CdYRbN2 (P222, No. 16) | optB88-vdW | computed bandgap 0.30 eV